Computed values

1. Al3CTa3 [Fd-3m]: r2SCAN formation energy per atom -0.46 eV atom⁻¹
2. NaNiO6Si2 [C2/c]: r2SCAN formation energy per atom -2.36 eV atom⁻¹
3. InNbO3 [P21/c]: r2SCAN+rVV10 formation energy per atom -2.37 eV atom⁻¹
4. CsLaTh2O6 [C2/m]: HSE06 formation energy per atom -3.43 eV atom⁻¹
5. Cs2F2O11Sr3Ti4 [I4/mmm]: r2SCAN+rVV10 formation energy per atom -3.38 eV atom⁻¹
6. GeMn2O6 [Cmmm]: r2SCAN formation energy per atom -1.94 eV atom⁻¹
7. Hf2N8TeTi6 [P-4m2]: r2SCAN formation energy per atom -1.79 eV atom⁻¹
8. B2Fe5Si [I4/mcm]: r2SCAN formation energy per atom -0.27 eV atom⁻¹
9. S2SnSr [R-3m]: r2SCAN formation energy per atom -1.39 eV atom⁻¹
10. Li5Ca4MgSiPN8 [Pm]: PBE0 formation energy per atom -0.93 eV atom⁻¹
11. molybdic oxide (MoO3) [P4/ncc]: r2SCAN+U+rVV10 formation energy per atom -1.86 eV atom⁻¹; vs measured: MoO3 (orthorhombic, Pnma): formation enthalpy = -745 kJ/mol, or -1.93 eV/atom (298 K)
12. ordered Hf0.125Zr0.125Ti0.75N [Fm-3m]: r2SCAN formation energy per atom -1.89 eV atom⁻¹